First-principles data

Ag5PO4Se (#129), Sb_P center, 1-in-4 replacement / r2SCAN / substitution energy: 5.1 eV
Zn2Ca2Sr (#127), Mg_Zn center, 1-in-12 replacement / BEEF-vdW (remark: doubtful: it includes the strain energy of another functional's geometry) / substitution energy: 0.5 eV
ZnCdSSe (#25), Li_Zn center (site 2 of 3), 1-in-6 replacement / WC (remark: doubtful: it includes the strain energy of another functional's geometry) / substitution energy: 0.2 eV
CdPb3SSe3 (#1), Ag_Cd center, 1-in-4 replacement / r2SCAN+rVV10 (remark: doubtful: it includes the strain energy of another functional's geometry) / substitution energy: 1.5 eV
TaHfK2O6 (#225), Sr_K center, 1-in-8 replacement / optB88-vdW (remark: doubtful: it includes the strain energy of another functional's geometry) / substitution energy: -4.6 eV
β-InSe (#194), Mo_Se center, 1-in-16 replacement / MACE-MPA-0 (machine-learned potential) (remark: doubtful: it includes the strain energy of another functional's geometry) / substitution energy: 4.7 eV
Ga2Ca3Ge4 (#12), Al_Ge center (next to 1 Ga and 2 Ge), 1-in-12 replacement / MACE-MPA-0 (machine-learned potential) / substitution energy: 0.2 eV
W2InLiO8 (#15), Na_Li center, 1-in-4 replacement / HSE06 (remark: doubtful: it includes the strain energy of another functional's geometry) / substitution energy: 0.4 eV
tetragonal MoBaO4, Si_O center, 1-in-16 replacement / LDA (remark: doubtful: it includes the strain energy of another functional's geometry) / substitution energy: 7.3 eV
Ga2GeO5 (#58), B_Ga center (5-fold site), 1-in-8 replacement / PBEsol+D3 (remark: doubtful: it includes the strain energy of another functional's geometry) / substitution energy: 0.3 eV
Ni2HfSi2 (#139), Ag_Ni center, 1-in-10 replacement / r2SCAN-L (remark: doubtful: it includes the strain energy of another functional's geometry) / substitution energy: 2.3 eV
SnSrO3 (#74), Ti_Sr center, 1-in-8 replacement / AM05 (remark: doubtful: it includes the strain energy of another functional's geometry) / substitution energy: 2.5 eV
Ta4Ir5 (I4/mmm), Pd substituting for Ir (next to 6 Ir and 6 Ta), 1 in 15 / r2SCAN+rVV10 / substitution energy: 0.9 eV
SrHOCl (#186), Te_Cl center, 1-in-8 replacement / TPSS (remark: doubtful: it includes the strain energy of another functional's geometry) / substitution energy: 3.7 eV
Ba3NiO5 (I4/mcm), N substituting for O (next to 6 Ba), 1 in 20 / r2SCAN / substitution energy: 4.6 eV
CoPtO2 (#166), Ni_Co center, 1-in-7 replacement / PBEsol / substitution energy: 0.8 eV
ZnAg2SiO4 (#7), Rh_Zn center, 1-in-4 replacement / PBEsol / substitution energy: 4.2 eV
SnPbS2 (#166), Ga_Sn center, 1-in-8 replacement / r2SCAN-L (remark: doubtful: it includes the strain energy of another functional's geometry) / substitution energy: 0.4 eV
CoNb2Si2 (#12), Fe_Co center, 1-in-6 replacement / r2SCAN+rVV10 / substitution energy: 0.6 eV
Cu2Ti3O (#213), Ni_Cu center, 1-in-8 replacement / LDA (remark: doubtful: it includes the strain energy of another functional's geometry) / substitution energy: -0.4 eV
ZnCo2ScGe2 (#164), Ni_Co center, 1-in-12 replacement / PBEsol / substitution energy: -0.2 eV
CuAg2AsS4 (#82), Au_Ag center (site 1 of 2), 1-in-8 replacement / HSE06 / substitution energy: 0.7 eV
CaRh2Si2 (I4/mmm), Ge substituting for Si, 1 in 10 / PBEsol / substitution energy: 0.5 eV
phi-In2Ag, Hf_Ag center, 1-in-8 replacement / N12 / substitution energy: 0.4 eV
VHf2NaF11 (#12), Br_F center (site 1 of 5), 1-in-22 replacement / r2SCAN+D3(BJ) (remark: doubtful: it includes the strain energy of another functional's geometry) / substitution energy: 3.6 eV
Zr3Ag (Pm-3n), Cu substituting for Ag, 1 in 8 / vdW-DF2 (remark: doubtful: it includes the strain energy of another functional's geometry) / substitution energy: 0.0 eV
Al3InAs2Sb2 (#156), Ge_As center (next to 4 Al), 1-in-8 replacement / HSE06 (remark: doubtful: it includes the strain energy of another functional's geometry) / substitution energy: 1.4 eV
Zn2AuZr (#216), Cd_Zn center (next to 4 Au and 4 Zn), 1-in-16 replacement / PBEsol / substitution energy: 0.1 eV
CuRh5Sc2B2 (#127), Ga_B center, 1-in-8 replacement / MS-B86bl (remark: doubtful: it includes the strain energy of another functional's geometry) / substitution energy: 1.1 eV
In3Al2P3Sb2 (Cm), Si substituting for P (site 3 of 3), 1 in 9 / r2SCAN-L (remark: doubtful: it includes the strain energy of another functional's geometry) / substitution energy: 1.7 eV
BaSF (#12), La_Ba center, 1-in-8 replacement / PBEsol / substitution energy: -0.2 eV
VCo3 (Pm-3m), Au substituting for Co, 1 in 24 / HSE06 / substitution energy: 0.9 eV